Calculated properties

DFT-HSE06 predicts that the (100) GaIn2Mg5 surface (No. 139) (6.7 Å thick) (remark: doubtful) has an electronic DOS in a window of about ±0.2 eV centered on the Fermi energy of 0.433 states/eV per atom.
rMS-RPBEl predicts that a slab cut parallel to the (110) plane of SnPtSc (approx. thickness 9 Å, Ni instead of the outermost Pt) has an electron work function of 3.42 eV.
DFT-PBEsol gives the (010) surface of Rb2Na3Br5 (C2/m) (4.5 Å film) a surface energy of 0.16 J/m2.
SevenNet-0 (machine-learned potential) gives Ge substituting for Rh in VRh (P4/mmm) (1 in 16) an energy of substitution of -0.13 eV.
DFT-HSE06 predicts that TlAt (Fm-3m) has a unit-cell parameter a of 7.210 Å, a calculated density of 7.344 g/cm³, an avg. NN distance r_NN of 3.605 Å and a minimum nearest-neighbour distance of 3.605 Å.
mBEEF gives a substitutional arsenic impurity at the nitrogen site (As_N) (next to 3 Be and 1 P) in Be2PN3 (No. 36) (1 out of 18) (remark: doubtful: it includes the strain energy of another functional's geometry) an energy of substitution of 6.76 eV.
DFT-HSE06 gives InIr2W (No. 123) (remark: doubtful: it includes the strain energy of another functional's geometry) a formation energy per atom of -0.28 eV per atom.
HSE12 gives the (10-10) surface of Sc6RuGa2 (P-62m) (19.8 Å film) (remark: doubtful: it includes the strain energy of another functional's geometry) a surface energy of 1.40 J/m2.
LAK predicts that ordered Sn0.5Si0.5O2 (No. 7) has a theoretical band gap E_g of 3.47 eV.
DFT-r2SCAN predicts that a neutral vacant oxygen site (Va_O) (site 2 of 6) in MnCrIn2O6 (No. 1) (supercell of 30 atoms) has a theoretical energy gap between occupied and unoccupied states of 0.270 eV.
DFT-PBEsol gives a neutral Pt-on-Ni antisite (site 2 of 2) in PtNi6Ge (P-6m2) (24-atom cell, from the pure elements) a formation energy E_f of 0.19 eV.
DFT-PBEsol gives a slab cut parallel to the (110) plane of PtNb8 (with a thickness of about 14 Å) an electron work function of 4.61 eV.
r2SCAN+SOC gives a neutral Rh vacancy in RhPt (P4/nmm) (32-atom cell, Rh-rich) (remark: doubtful: it includes the strain energy of another functional's geometry) a formation energy E_f of 1.24 eV.
DFT-r2SCAN predicts that a neutral vacant cobalt site (Va_Co) (next to 2 Co and 10 Ir) in Co3Ir5 (No. 65) (32-atom cell, Ir-rich growth conditions) has a formation energy E_f of 2.02 eV.
DFT-PBEsol gives the (110) Sc3Y2 surface (No. 139) (9.5 Å thick) an electron work function of 2.88 eV.
DFT-r2SCAN predicts that the (010) cotunnite HfO2 surface (6.6 Å thick) has a surface energy of 0.99 J/m2.
DFT-PBEsol gives In5AgMg4 (No. 123) a formation energy per atom of -0.10 eV per atom.
SevenNet-0 (machine-learned potential) gives Y2O (No. 70) a volume of 20.2 Å³ per atom.
r2SCAN+D3(BJ) gives a 2D form of AuLaSTe (No. 166) (layer count 1) an electronic DOS in a window of about ±0.2 eV centered on the Fermi energy of 0.032 states/eV per atom.
DFT-r2SCAN gives a sheet of InGeS3 a valence band maximum below the vacuum level of 5.90 eV.
DFT-HSE06 gives the (100) Cu2Ag7 surface (No. 12) (13.0 Å thick) a theoretical band gap E_g of 0.00 eV.
DFT-r2SCAN predicts that the (110) PtRhGe surface (No. 216) (6.1 Å thick) has an electronic DOS in a window of about ±0.2 eV centered on the Fermi energy of 0.772 states/eV per atom.
DFT-HSE06 gives a neutral vacant niobium site (Va_Nb) in LaGe2NbO8 (No. 82) (60-atom supercell, referenced to the pure elements) (remark: doubtful: it includes the strain energy of another functional's geometry) a formation energy E_f of 14.95 eV.
DFT-r2SCAN gives a substitutional gold impurity at the copper site (Au_Cu) in AlCuPt2 (No. 123) (1 out of 8) an electronic DOS in a window of about ±0.4 eV centered on the Fermi energy of 0.205 states/eV per atom.